| compound | system | method | remark | result |
|---|---|---|---|---|
| C2H2 on clean Co(0001) | molecularly adsorbed at 1.19 per nm² | RPBE | the same calculation in r2SCAN+rVV10 missed its lab check | adsorption energy E_ads (negative = exothermic) -2.13 eV |
| CH4 adsorbed on a bare GaAs(110) slab | molecularly adsorbed at 0.74 per nm² | rev-vdW-DF2//r²SCAN+rVV10 | the same calculation in r2SCAN+rVV10 missed its lab check | adsorption energy E_ads (negative = exothermic) -0.14 eV |
| COS adsorbed on fluorinated monoclinic HfO2(-111), with 18.3 F per nm² | coverage 0.76 per nm², intact | r²SCAN+rVV10 | not checked against measurements; the surface is metastable, as it has a lower form; a bond of the surface opens | adsorption energy E_ads (negative = exothermic) -0.45 eV |
| AlH(CH3)2 adsorbed on the Al/Rh-terminated RhAl(110) surface | - | r²SCAN+rVV10//rev-vdW-DF2 | the same calculation in rev-vdW-DF2 missed its lab check; a bond is so stretched that an adsorbate may be little more than its pieces | E_ads (negative if bound) -2.72 eV; energy of formation from Al(s), CH4(g) and H2(g) -0.76 eV |
| TaF5 adsorbed on Si(100)-(2×1), with one OH and one H on each dimer, and every OH on the same side of the row | coverage 0.85 per nm², intact | r²SCAN+rVV10 | not checked against measurements; counts from the monomer, though the vapour can be largely dimers | adsorption energy E_ads (negative = exothermic) -1.52 eV |
| HCl on clean Cu(111) | molecularly adsorbed at 1.14 per nm² | RPA@PBEsol//r²SCAN+rVV10 | not checked against measurements | adsorption energy E_ads (negative = exothermic) -0.05 eV |
| Mo(NtBu)2(NMe2)2 adsorbed on hydroxylated α-Al2O3(0001), with 15.3 bridging OH per nm² | coverage 0.73 per nm², intact | ωB97M-V//r²SCAN+rVV10 | not checked against measurements | adsorption energy E_ads (negative = exothermic) -1.17 eV |
| B2H6 bound to hydroxylated monoclinic ZrO2(-111), areal density of bridging OH 4.5/nm² | molecularly adsorbed at 0.75 per nm² | RPBE-D3//r²SCAN+rVV10 | not checked against measurements; at best metastable, as a reacted form is lower in r2SCAN+rVV10 | adsorption energy E_ads (negative = exothermic) -0.49 eV |